compound & case & method & remark & result \\
\hline
amorphous InGaZnO4 of low density (5.24 g/cm³) & In atom (bonded to 5 O at 2.07 to 2.22 Å), defect-free, quenched sample 8 & HSE06 on r2SCAN geometries & such values missed their lab check, which had only other elements; a learned potential made the glass & ¹¹⁵In C_Q 264 MHz \\
a-In–Ga–Zn–O with cation ratio In:Ga:Zn = 4:2:3 & In atom (with a share of the trapped electrons; neighbours O at 2.11, 2.13, 2.14, 2.22 and 2.39 Å; nearest metal In at 2.99 Å; 2.27 Å from the defect) at an O vacancy (charge 0; the missing O was bonded to 3 In and 1 Zn; nearest metals In at 1.9 Å, In at 2.2 Å, Zn at 2.3 Å, In at 2.3 Å and Zn at 3.2 Å) & r2SCAN & such values missed their lab check, which had only other elements; a learned potential made the glass; it may ionize in a larger cell; the sign means little, as η is near 1 & ¹¹⁵In C_Q 99 MHz; asymmetry ηQ of the quadrupole coupling tensor 0.92 \\